Simulation summary

Q: What does MS2 give for rock-salt ScSe ((110) plane strained biaxially by +1.5%, remaining dimensions unchanged)?
A: The electronic density of states near the Fermi level (within about 0.2 eV) is 0.609 states/eV per atom, the mean Fermi velocity ⟨v_F⟩ is 6.624 10⁵ m/s, the elastic strain energy is 4.334 meV per atom and the average in-plane stress (σ_xx + σ_yy)/2 (tensile > 0) is 2.820 GPa.

Q: What does GGA-PBEsol give for Cu2CdI4 (space group I-42m)?
A: The electron band mass is 0.20 m0.